Calculated properties

GGA-PBEsol gives scandium rhodium nickel carbide (ScRh2NiC) (No. 123) a formation energy of -0.44 eV per atom. r²SCAN gives potassium barium phosphide (KBaP) (No. 216) a formation energy of -0.88 eV per atom. SevenNet-l3i5+D3(BJ) (machine-learned potential) gives antiperovskite Ca3SnO (No. 221) a formation energy of -1.75 eV per atom. TM predicts that the Sc-Hf compound Sc3Hf (No. 11) (remark: doubtful: it includes the strain energy of another functional's geometry) has a formation energy of 0.02 eV per atom. Measurements on NbCr2 (Fd-3m) find a formation enthalpy of -5 kcal/mol (298 K). GGA-PBEsol predicts that C15 NbCr2 (Fd-3m) has a formation energy of -0.03 eV per atom. AM05 gives FeNi2 (P-3m1) (remark: doubtful: it includes the strain energy of another functional's geometry) a formation energy of -0.02 eV per atom. MACE-MPA-0 (machine-learned potential) predicts that the Y-Sn compound YSn (No. 63) has a formation energy of -0.78 eV per atom. GGA-PBEsol gives the Ta-Fe-Ni compound Ta3FeNi (No. 67) (2/2 SL) a formation energy of -0.09 eV per atom. HSE gives rubidium copper silver phosphide (Rb4CuAgP2) (No. 38) (2/2 SL) a formation energy of -0.33 eV per atom. r²SCAN gives the V-Au compound VAu2 (No. 12) a formation energy of -0.01 eV per atom. r²SCAN+rVV10 gives the Ni-Zn-Ga compound NiZnGa (No. 131) (remark: doubtful: it includes the strain energy of another functional's geometry) a formation energy of -0.28 eV per atom. HSE gives Rb2Zn2AsP (No. 164) (2/2 SL) a formation energy of -0.50 eV per atom.